First-principles data

According to WC, HfCo2P2 (space group I4/mmm) has an electronic density of states near the Fermi level (within about 0.2 eV) of 0.492 states/eV per atom, an electron spin polarization in an energy window around EF of -9.18 %, a highest spin magnetic moment among all atomic sites of 0.449 μ_B, a magnetocrystalline anisotropy energy E_MCA (positive favors an easy axis) of 0.031 meV/atom, a Ku of 0.404 MJ/m³ and a mL (most magnetic element) of 0.023 μ_B. According to r²SCAN, Rh3Au (space group Pm-3m) has an electronic density of states near the Fermi level (within about 0.2 eV) of 1.983 states/eV per atom, a Fermi velocity averaged over the Fermi surface of 2.895 10⁵ m/s, a Hill shear modulus of 87.10 GPa, a Young's modulus (Voigt–Reuss–Hill average) of 233.2 GPa, a stiffness matrix element C11 of 319.8 GPa and a stiffness matrix element C12 of 201.6 GPa. At the r²SCAN level, Nb4W2Mo3 (space group P-3m1) (+1% biaxial strain in the (0001) plane, other dimensions held) shows an avg. NN distance rNN of 2.747 Å, a distance from tungsten to the closest atom in its first coordination shell of 2.701 Å and a maximum first-shell bond length around tungsten of 2.836 Å. At the BEEF-vdW level, K2NaBi (space group P63/mmc) shows a bulk modulus of 12 GPa. According to GGA-PBEsol, ZnSnBi2 (space group Pmmn) (+1% uniaxial strain parallel to [001]) has an electronic density of states near the Fermi level (within about 0.2 eV) of 0.471 states/eV per atom, a ΔE vs. the undeformed cell of 0.321 meV/atom and a σ (uniaxial, tension positive) of 0.307 GPa. According to WC, Ta4Rh (space group I4/m) has an electronic density of states near the Fermi level (within about 0.2 eV) of 0.695 states/eV per atom. According to MS0, CrV2MoO6 (space group R3) (under biaxial strain of -2.4% in the (0001) plane, other dimensions fixed) (remark: doubtful) has an electronic density of states near the Fermi level (within about 0.2 eV) of 0.469 states/eV per atom and a highest spin magnetic moment among all atomic sites of 2.498 μ_B. At the mBJ level, CTe2 (space group P42/mnm) (at 2 GPa) (remark: doubtful) shows an average electron effective mass of 0.53 m0. According to MS1, V5WRu4 (space group P4/mmm) (remark: doubtful: it includes the strain energy of another functional's geometry) has a formation enthalpy of -0.3 eV atom⁻¹. According to r2SCAN+rVV10, ordered Ge0.8Si0.2C (space group R3m) has an atomic volume of 13 Å3/atom. According to rev-vdW-DF2, ordered InSe0.5S0.5 (space group P-6m2) (+2% equibiaxial strain in (0001)) has a ΔE vs. the undeformed cell of 5.373 meV/atom and an average of the two in-plane principal stresses (tension taken as positive) of 1.476 GPa. At the GGA-PBEsol level, Ti2FeCo9 (space group P4/mmm) shows a bulk modulus of 119 GPa. At the vdW-DF-C09 level, CaAs (space group P-62m) (-1% uniaxial strain parallel to [0001]) shows a calculated Eg of 0.0 eV. At the r²SCAN level, Pd10InHgSe2 (space group I4/mmm) (-2% equibiaxial strain in (001)) shows a length of lattice vector a of 5.615 Å, a lattice constant c of 14.56 Å, a crystal density of 11.12 g/cm^3, an avg. NN distance rNN of 2.618 Å, a distance from palladium to the closest atom in its first coordination shell of 2.542 Å and a maximum first-shell bond length around palladium of 3.175 Å. According to HSE, ordered Ba0.5Sr0.5In2O4 (space group Pm) (pressurized to 4 GPa) has a calculated Eg^dir of 3.888 eV. At the HSE level, Ti2Ni4CdGa (space group P4/mmm) (lattice fixed to that of Ti2Ni4InGa) (remark: doubtful: it relaxed to a cell whose proportions differ from the given one's by over 8%) shows a calculated Eg of 0.0 eV. At the rev-vdW-DF2 level, Li4UO5 (space group I4/m) (+0.75% equibiaxial strain in (001)) shows a ΔE vs. the undeformed cell of 0.353 meV/atom and an average of the two in-plane principal stresses (tension taken as positive) of 1.143 GPa. According to GGA-PBEsol, Na2ZnSiTe4 (space group I-4) (remark: doubtful: it relaxed to a cell whose proportions differ from the given one's by over 8%) has a hole effective mass (harmonic mean over directions) of 0.387 m0. According to MS-B86bl, CaFeSb2 (space group P4/nmm) has an atomic volume of 24 Å3/atom. According to r²SCAN, ordered WSi1.5Ge0.5 (space group Amm2) (+2.4% uniaxial strain parallel to [100]) has an atomic volume of 14 Å3/atom. According to GGA-PBEsol, WPt3 (space group P63/mmc) has a formation enthalpy of -0.2 eV atom⁻¹. At the r2SCAN-L level, Pd3TeSe5 (space group R3) shows an atomic volume of 22 Å3/atom. According to DSH, InGaZnO4 (space group R3m) (+3% equibiaxial strain in (11-20)) has a calculated Eg^dir of 3.699 eV. As measured, unstrained InGaZnO4 (R-3m) has a band gap of 3.5 eV (single crystal). According to HSE, B2 MnPd (space group Pm-3m) (+2.4% equibiaxial strain in (001)) (remark: not the ground state) has a total magnetic moment per atom of 2.4 μB/atom. According to vdW-DF-cx, Ruddlesden-Popper Sr2TiO4 (space group I4/mmm) (remark: doubtful: the differences between the cells may be largely numerical noise or rounding) has an average electron effective mass of 0.60 m0. According to GGA-PBEsol, Pr2CuN3 (space group Immm) has a crystal density of 8.290 g/cm^3, an avg. NN distance rNN of 2.075 Å, a length of lattice vector a of 3.344 Å, a unit cell dimension b of 3.802 Å, a lattice constant c of 12.21 Å and a mean distance between the praseodymium site and the 7 closest atoms of 2.478 Å. At the WC level, Cd5ZnS2Te4 (space group Cm) shows a calculated Eg of 0.4 eV. According to LDA, CaLaGaSn (space group Amm2) has an electronic density of states near the Fermi level (within about 0.2 eV) of 0.566 states/eV per atom and a Fermi velocity averaged over the Fermi surface of 2.951 10⁵ m/s. At the vdW-DF3-opt1 level, CuIn5 (space group P4/mmm) (-3% equibiaxial strain in (100)) shows a calculated Eg of 0.0 eV. At the r2SCAN+rVV10 level, C8H7IO2Ru (space group P-1) shows an average electron effective mass of 2.13 m0. At the HISS level, Ba4Pt (space group Pm-3m) shows an electronic density of states near the Fermi level (within about 0.2 eV) of 0.747 states/eV per atom, a Hill shear modulus of 10.22 GPa, a Young's modulus (Voigt–Reuss–Hill average) of 25.54 GPa, a stiffness matrix element C11 of 30.19 GPa, a stiffness matrix element C12 of 10.35 GPa and a stiffness matrix element C44 of 10.43 GPa. According to GGA-PBEsol, Fe6Co2PtNi (space group P4mm) has a total magnetic moment per atom of 2.1 μB/atom.